First-principles data

interstitial H in a stack of amorphous SiO2 between Pt(111) electrodes, 10.4 Å from the electrode's outer plane at interface 1, in the amorphous SiO2, 9.9×10¹³ per cm² | LAK (remark: one site in one model; a lone defect's would differ; includes a false magnetism of the electrode; only one void was searched; not checked against measurements) | formation energy at the electrode's Fermi level (against H2 molecules) 1.42 eV
S at the coincidence interface of Cu(111) with bcc Ta(110), substituting on the most open Cu site, one solute atom per 0.78 nm², matched at 14:10 surface cells, rotated by 10.2°, Ta strained by 3.1% and -2.7% | r2SCAN (remark: not checked against measurements; an idealized interface, with no sites tried inside the Ta) | segregation energy from a substitutional site in bulk Cu (negative if bound) -1.32 eV
Kr + Sn system (two neutral atoms in free space), state: lowest found, energy reference: free atoms | scalar-relativistic ωB97M-V (remark: not checked against measurements) | interaction energy (0.7 Å apart) 910.1 eV | interaction energy (0.8 Å apart) 556.3 eV | interaction energy (0.9 Å apart) 343.7 eV | interaction energy (1 Å apart) 219.5 eV | interaction energy (1.1 Å apart) 145.2 eV | interaction energy (1.2 Å apart) 98.63 eV
an extra Cu atom in amorphous SiOCN with 11% H, mean over cells' lowest sites | r2SCAN+rVV10 on r2SCAN geometries (remark: not checked against measurements; the glass is a bond-switching model) | transition level above valence band (+1/0) 2.32 eV | transition level above valence band (0/-1) 2.52 eV